{"formula": "WNiN2", "sg": "P63/mmc", "case": "neutral V_N", "xc": "r²SCAN", "change in total cell magnetization due to one vacancy [μ_B]": 0.74}
{"formula": "BiIn3B4O12", "sg": "R-3c", "case": "neutral V_O", "xc": "r²SCAN", "change in total cell magnetization due to one vacancy [μ_B]": 0.00}